compound  case  theory  result
gaseous CdCl  name: cadmium monochloride  ωB97X-D3(BJ)  Hirshfeld atomic charge of Cd 0.38 e; Hirshfeld atomic charge of Cl -0.38 e; unpaired spin population on cadmium from Hirshfeld analysis 0.84; unpaired spin population on chlorine from Hirshfeld analysis 0.16
gaseous Cd(OH)2⁻  doublet, anion of: dihydroxocadmium  ωB97X-D3(BJ)  Hirshfeld atomic charge of Cd 0.02 e; charge on each hydroxyl ligand (Hirshfeld) -0.51 e; unpaired spin population on cadmium from Hirshfeld analysis 0.75; net Hirshfeld spin on each coordinated OH group 0.12